Computed values

Q: What does rev-vdW-DF2 give for SiH2I adsorbed on CsCl-type RuSi(110), Ru/Si termination, I precoverage 5.1 nm⁻² (periodic surface cell of 0.97 square nanometres) (remark: this method missed its lab check on clean surfaces)?
A: The formation energy taking SiH4(g), HI(g) and H2(g) as reference states is -1.41 eV and the adsorption energy penalty vs. the clean surface (positive = weaker binding) is 0.89 eV.

Q: What does RPBE give for Hf diffusion along the coincidence-site-lattice interface between Cu(111) and Ta-terminated WC-structured TaN(0001) (4:3 lattice match, 30° rotation, strains of -0.6% and -0.6% in TaN) (remark: the same calculation in r2SCAN missed its lab check; an idealized interface; may depend on the cell's width)?
A: The activation energy for migration of the Hf–vacancy pair on Cu sites along [-101] is 0.74 eV, the activation energy for migration of the Hf–vacancy pair on Cu sites along [1-21] is 0.74 eV, the migration energy of the Hf interstitial or interstitialcy along [-101] is 1.19 eV and the migration energy of the Hf interstitial or interstitialcy along [1-21] is 1.19 eV.

Q: What does HSE06 on r2SCAN geometries give for an O atom (bonded to 2 In and 1 Ga at 1.82 to 2.09 Å) in amorphous InGaZnO_x (In/Ga/Zn molar ratio 3/1/1) (pristine, quenched model 7) (remark: such values missed their lab check; a learned potential made the glass)?
A: The ¹⁷O QCC (C_Q) is 5.35 MHz.

Task: estimate the rev-vdW-DF2 result for CH3CHOH adsorbed on Rh(111) precovered with 1.9 (MeCp) per nm² (1.57 nm² cell) (remark: this method missed its lab check on clean surfaces).
Answer: formation energy taking CH4(g), H2O(g) and H2(g) as reference states 1.43 eV

Task: estimate the PBEsol on HSE06 geometries result for a scandium–zirconium defect pair (Sc_{Al}–Zr_{Al}) in 2H-aluminum nitride (charge 0, spin 1/2, about C1 symmetry, nucleus: N with 2 Al at 1.83 to 1.84 Å, 1 Zr at 2.04 Å and 1 Sc at 2.06 Å, 2.04 Å from the atom with the most spin).
Answer: isotropic ¹⁴N hfcc -1.08 MHz, ¹⁴N anisotropic hyperfine constant b (A∥ = a + 2b) 1.71 MHz, ¹⁴N nuclear quadrupole coupling constant 0.84 MHz and site spin magnetisation (Voronoi-cell integration) 0.053 electrons

Task: estimate the rev-vdW-DF2 result for decomposition of adsorbed Al(CH3)2F to adsorbed Al(CH3)F and adsorbed CH3 on Al/Co-terminated CoAl(110) (remark: this method puts whole depositions too far uphill).
Answer: reaction energy with each species adsorbed separately -0.82 eV

Q: What does HSE06 on r2SCAN geometries give for GaP (space group F-43m) doped with C to 1.5×10²¹ cm⁻³ (6.25% substitution of P) (periodic neutral impurities, r2SCAN lattice of the undoped host, spin-orbit coupling neglected) (remark: not checked against measurements)?
A: The position of the L conduction-band minimum relative to E_c before doping is 0.238 eV, the change in L-valley energy upon doping, measured from the conduction band edge is -0.046 eV and the position of the Γ conduction-band minimum relative to E_c before doping is 0.505 eV.

Task: estimate the HSE06 on r2SCAN geometries result for an H atom (neighbours Zn at 1.64 Å (which has 2 O), In at 1.91 Å (6 O); nearest O at 2.35 and 2.39 Å) at an O vacancy with one H 2.3 Å away (charge -1; as H on metal; the missing O was bonded to 1 In and 2 Zn; the metals nearest to the vacant site are Zn at 1.5 Å, Zn at 1.6 Å, In at 1.8 Å, In at 3.0 Å and In at 3.7 Å) in amorphous In-Zn oxide (In:Zn = 5:1) (remark: such values missed their lab check, which had only other elements; a learned potential made the glass; it may ionize in a larger cell; metals trap two of the electrons, and in HSE06 such forms are almost never as stable as charge +1).
Answer: ²H quadrupole coupling C_Q (eQV_zz/h) 0.069 MHz and EFG asymmetry parameter η 0.34

Q: What does rev-vdW-DF2 give for substitutional P at the Se site in a freestanding 2H-WSe2 monolayer under a tensile biaxial strain of 2%?
A: The most stable charge state for E_F at midgap is -1 e.

Q: What does optB88-vdW on rev-vdW-DF2 geometries give for an ordered monolayer of the sulfonic acid C12H26O3S (R-SO3H → RSO3* + H*, R = dodecyl, H* on a surface anion) on adsorbate-free rutile-type TiO2(110) (remark: this kind of calculation missed its lab check; sensitive to the slab's thickness; at one density or more, not every molecule is bonded to the surface; at one density or more, protons moved, so the layer isn't quite the equation's product)?
A: The optimal packing density among 2.61, 3.49 and 5.23 (lowest energy per molecule) is 2.61 molecules/nm².

Q: What does HSE06 on r2SCAN+rVV10 geometries give for polar orthorhombic (Pca21) Hf0.5Zr0.5O2 with Sr on 6.25% of the cation sites and Ta on 12.5% of the cation sites (stress-free, one quasi-random Hf13Zr13Ta4Sr2O64 cell) (remark: not checked against measurements)?
A: The calculated E_gap (counting any defect levels) is 5.15 eV.

Task: estimate the HSE06 hybrid DFT result for a hafnium–magnesium defect pair (Hf_{Si}–Mg_{Si}) in beta-silicon nitride (charge -1, spin 1/2, about Cs symmetry, nucleus: Mg with 4 N at 1.90 to 2.01 Å, part of the defect, 2.01 Å from the atom with the most spin) (remark: the isotropic part lacks core polarization).
Answer: ²⁵Mg isotropic hyperfine coupling constant 2.63 MHz and anisotropic ²⁵Mg hyperfine coupling constant b (A∥ = a + 2b) -0.20 MHz

Q: What does r2SCAN+rVV10 give for Al0.75Sc0.25N (wurtzite, compensated vacancies, cation sites 2.08% vacant, N sites 2.08% vacant) (stress-free, one Al35Sc12N47 SQS, homogeneous ferroelectric reversal along the path through the layered-hexagonal nonpolar reference) (remark: this method missed its lab check; real films switch at far lower fields)?
A: The intrinsic coercive field from max. dE/dP along the path, forward switching is 13.7 MV/cm and the E_c,int from the path's maximum slope, backward direction is 15.1 MV/cm.

Q: What does LAK on r2SCAN geometries give for a Zn atom (bonded to 4 O; 2.59 Å from the defect) at an O vacancy with one H 3.7 Å away (charge -1; as H on metal; the missing O was bonded to 2 In and 2 Zn; the metals nearest to the vacant site are Zn at 1.8 Å, In at 2.0 Å, Zn at 2.3 Å, In at 2.7 Å and In at 3.4 Å) in amorphous InGaZnO_x (In/Ga/Zn molar ratio 5/1/6) (remark: such values missed their lab check; a learned potential made the glass; it may ionize in a larger cell; metals trap two of the electrons, and in HSE06 such forms are almost never as stable as charge +1)?
A: The ⁶⁷Zn NMR quadrupolar coupling parameter C_Q is 21.3 MHz.

Q: What does RPBE give for a 3-atom Pt cluster on θ-TaN(0001), with a full layer of NH in the places of the next N (lowest form found, unreacted with the surface) (remark: the same calculation in r2SCAN+rVV10 missed its lab check; another search's cluster is lower in this method; rests on an intact structure that is metastable against reacting with the surface; an idealized termination)?
A: The energy gain per atom on clustering of isolated adatoms (positive if clustering is favourable) is 1.50 eV, the detachment energy of one atom to an isolated adatom is 2.40 eV, the formation energy per atom relative to the bulk metal is 2.16 eV and the mean adsorption energy per atom relative to free atoms (positive = exothermic) is 2.66 eV.

Q: What does rev-vdW-DF2 give for CHCHCCHCH adsorbed on the Ir (100) facet (remark: this method missed its lab check)?
A: The formation energy referenced to gas-phase CH4 and H2 is 3.00 eV.

Task: estimate the HSE06 hybrid DFT result for a Ga vacancy near the interface of Al2SiO5 on GaN(0001) (0.8 Å into the GaN from interface 1, the Ga face, (0001), of GaN against Al2SiO5, at a site bonded to 3 N + 1 O) (remark: one site in one model; this method missed its lab check).
Answer: E_t − E_v (+1/-1), GaN 1.36 eV, distance below the GaN CBM of the Fermi level at which charge states +1 and -1 have equal formation energy 1.85 eV, trap energy E_T − E_V for the +1/-1 transition, with respect to the a-Al2SiO5 valence band 2.14 eV, (+1/-1) charge transition level below the CBM of amorphous Al2SiO5 3.57 eV, E_t − E_v (-1/-2), GaN 1.88 eV and distance below the GaN CBM of the Fermi level at which charge states -1 and -2 have equal formation energy 1.34 eV

Task: estimate the B3LYP-D4/C-PCM result for the Si-N bond-breaking reaction in wet etching of silicon nitride by aqueous H3PO4 plus H3O⁺ (cluster model Si(OH)3-NHSiH3) (explicit solvation by 3 extra waters, 1 molar etchant in preassociated form, associative channel) (remark: this method missed its lab check; ωB97M-V's Si-N barriers are far below those from measured etch rates).
Answer: free energy rise between the two structures that determine the ωB97M-V barrier (25 °C) 26.9 kJ/mol

Q: What does r2SCAN+rVV10 give for a free-standing (001) film of 6 cation layers cut from monoclinic (P21/c) ZrO2 (2×1 cell, bare, doped with 2 Nd for Zr and 1 O vacancy per 54 Å² cell, dopants in the second cation layer) (remark: not checked against measurements; includes a lasting rearrangement of the host)?
A: The average effective coordination number (ECN) of neodymium atoms is 6.35, the mean Nd bond distance is 2.390 Å, the mean net atomic charge of Nd from Bader analysis is 2.19 e, the d_min(Nd–Nd) is 4.71 Å, the smallest separation between neodymium and a vacant oxygen site is 1.99 Å and the average bond vector change in regions remote from the dopants is 0.02 Å.

Task: estimate the HSE06 ΔSCF result for a Si atom (bonded to 1 H at 1.72 Å and 4 Si at 2.33 to 2.53 Å; bonded to the added H; 7.4 Å into the Si from the Si/SiO2 interface at the channel's upper face) at interstitial H (charge -1; 7.4 Å into the Si from the Si/SiO2 interface at the channel's lower face) in a stack of ZrO2/SiO2 on Si(001) (remark: atoms' shifts narrowly missed their lab check; one small model of the interface; the frozen core made Si's shifts 12% too large in test molecules).
Answer: defect-induced shift in the Si 2p binding energy of the same atom -0.45 eV

Task: estimate the r2SCAN+rVV10 result for arsenic-substituted GaN in the layered hexagonal structure held planar, with 2.08% of anion sites occupied by As (unstrained Ga48N47As supercell) (remark: not checked against measurements).
Answer: unit-cell edge length a 3.313 Å and c-axis lattice parameter 4.786 Å

Q: What does r2SCAN meta-GGA give for an iridium substitutional on nitrogen (Ir_{N}) in tetragonal N5Ta4 (space group I4/m) (most stable of the symmetry-inequivalent sites) (remark: not checked against measurements)?
A: The defect formation energy of dissolved Ir, chemical potentials set by bulk Ir and N2 is 4.19 eV.

Task: estimate the RPBE result for the B20 CoSi(001) / 7 atomic planes of Ti-terminated rock-salt TiN(111) / B20 CoSi(001) junction (listed from the bottom up, matched at 5:12:5 surface cells, strained by up to 2.4%, each crystal's close-packed rows turned from the last one's by 7° then 7°) (remark: the same calculation in r2SCAN missed its lab check; an idealized interface).
Answer: adhesion work of the lower CoSi–TiN interface 3.44 J m-2

Q: What does HSE06 hybrid DFT give for an iridium substitutional on magnesium (Ir_{Mg}) in rutile magnesium fluoride (space group P42/mnm)?
A: The nearest-neighbour Ir–F distance, charge state -1 is 2.14 Å, the displacement of Ir from the lattice site in charge state -1 is 0.00 Å, the nearest-neighbour Ir–F distance, charge state -2 is 2.00 Å, the displacement of Ir from the lattice site in charge state -2 is 1.02 Å, the nearest-neighbour Ir–F distance, charge state -3 is 2.05 Å and the displacement of Ir from the lattice site in charge state -3 is 1.02 Å.